When an Al-on-Zr substitution next to a Ta-on-Hf substitution in ordered Hf₀.₅Zr₀.₅O₂ [#7] (polar orthorhombic phase, Hf and Zr in alternate (001) planes, charge -1, spin 1/2, about C1 symmetry, nucleus: Ta with 7 O at 2.01 to 2.29 Å, part of the defect and with the most spin) is calculated with r²SCAN on HSE06 geometries (remark: transition-metal guests' couplings missed their lab check; the orbital term is left out, and may be large; the isotropic part lacks core polarization; in a test radical the isotropic part was over 25% off the all-electron value), the axial component b of the ¹⁸¹Ta hyperfine tensor (A∥ = A_iso + 2b) is -61.2 MHz.

We ran hybrid DFT (HSE06) on a Sc-on-Hf substitution next to a Ta-on-Hf substitution in monoclinic hafnium(IV) oxide (charge -1, spin 1/2, about C1 symmetry, nucleus: Ta with 7 O at 2.01 to 2.24 Å, part of the defect and with the most spin) (remark: transition-metal guests' couplings missed their lab check; the orbital term is left out, and may be large; the isotropic part lacks core polarization; in a test radical the isotropic part was over 25% off the all-electron value) and found that its axial component b of the ¹⁸¹Ta hyperfine tensor (A∥ = A_iso + 2b) is -70.6 MHz.